Computed values

Formula  Symmetry  Functional  Mixing enthalpy with respect to C2/m Cs2BaZn2S4 and C2/m Cs2BaCd2S4 [meV atom⁻¹]
BaCdCs2S4Zn  Cm  r2SCAN  10.18